Crystal; Case; Method; Remark; Result
polar o-ZrO₂ with 12.5% of the cations replaced by Ti; biaxially strained (-2%) (111) film, single Zr₂₈Ti₄O₆₄ SQS, coherent polarization reversal through the tetragonal structure; r²SCAN; "not checked against measurements; the tetragonal structure is distorted"; "ferroelectric switching energy barrier 20.0 meV per formula unit; energy offset of the reversed-polarization state from the starting state, without dopant migration -3.2 meV per formula unit; ferroelectric polarization Ps along c, half of the total reversal 2P_s 53.1 μC cm⁻²"
β-Si₃N₄(0001) with 6.0 NH₂/nm² and 6.0 NH/nm²; band of the skeletal bend at C bonded to three C and Ru (2 modes per cell) at the reacting site after the step Ru(dmbd)(CO)3 → Ru(dmbd)(CO)2* + CO (dmbd = 2,3-dimethylbutadiene), 1.5 nm² surface cell; rev-vdW-DF2; "not checked against measurements; the product may have lower forms"; integrated IR absorption intensity per cell, polarised along the surface normal 0.2 km/mol